DFT results

DFT (r2SCAN) gives the barium gallium niobium oxide Ba₂GaNbO₆ in P4/mmm, #123 (uniaxial [100] strain of -2.4%) (remark: without LO-TO splitting) a highest zone-center phonon frequency of 676 cm⁻¹.